Computed values

Calculations on W3NbC4 (space group Fmm2, orthorhombic) with DFT (LDA) (remark: doubtful: it includes the strain energy of another functional's geometry) yield an energy of mixing from WC and NbC in the P-6m2 structure of 1.873 meV/atom.
Calculations on WNb3C4 (space group Fmm2, orthorhombic) with DFT (LDA) (remark: doubtful: it includes the strain energy of another functional's geometry) yield an energy of mixing from WC and NbC in the P-6m2 structure of 7.118 meV/atom.